Calculated properties

the SrF2(110)/trigonal SiO2(10-11) heterointerface, coincidence cell 2 was studied in r2SCAN+rVV10 with HSE06 band edges, where its CBO (SrF2 relative to SiO2) equals -0.291 eV.
the NaF(100)/GeAsSe(001) heterointerface was studied in r2SCAN+rVV10 with HSE06 band edges, where its CBO (NaF relative to GeAsSe) equals 4.02 eV.